First-principles data

| Crystal | Symmetry | System | Method | Result |
|---|---|---|---|---|
| triclinic NaLi5Ga8Sb2Te12 | P1 | - | r2SCAN | magnetic moment 0.0 μB per atom |
| Li2FeCrO4 | C2/m | - | HSE06 | volume 9 Å³ per atom |
| triclinic Ba2Sr2Ni8V8O31F | P1 | - | r²SCAN+U | volume 12 Å³ per atom |
| hexagonal YHfB3Sb | P-6m2 | - | r2SCAN | magnetic moment 0.0 μB per atom |
| hexagonal AlTa3N4 | P63/mmc | - | PBEsol | shear modulus 229 GPa; Young's modulus 560 GPa |
| orthorhombic W2ReRh3 | Pmma | - | r2SCAN | bulk modulus 328 GPa |
| monoclinic AuTiRuO6 | P2/m | - | r2SCAN | volume 11 Å³ per atom |
| tetragonal PdSiB2O6 | I-42d | - | evGW0 | theoretical band gap 5.2 eV |
| rhombohedral CaSnAs2 | R-3m | - | r²SCAN+rVV10 | volume 24 Å³ per atom |
| triclinic Cs2HgSiTe4 | P-1 | - | r²SCAN+rVV10 | bulk modulus 12 GPa |
| CsCoGaRuO6 | C2221 | (001) surface | r²SCAN+rVV10 | surface energy 0.4 J/m² |
| tetragonal Ti2TaRe2Ag2 | I4/mmm | - | r2SCAN | magnetic moment 0.0 μB per atom |